DFT results

| compound | system | theory | remark | result |
|---|---|---|---|---|
| gas-phase dissociative ionization e⁻ + SiCl3(OSiMe3) → SiCl2(OSiMe3) + Cl⁺ + 2 e⁻ | - | B2GP-PLYP-D3(BJ)//ωB97X-D3(BJ) | not checked against measurements | 0 K thermochemical limit for the reaction 17.64 eV |
| diamond cubic Si | hydrogen-palladium pair (Hᵢ–Pd_Si), charge 0, spin 1/2, about C1 symmetry, nucleus: Si with 3 Si at 2.33 to 2.37 Å, 1 Pd at 2.41 Å and 1 H at 2.57 Å, with the most spin | DD-PBE0 on HSE06 geometries | the isotropic part lacks core polarization | isotropic hyperfine interaction with the ²⁹Si nucleus -127 MHz; ²⁹Si dipolar hyperfine coupling T (A∥ = a_iso + 2T) -26.9 MHz |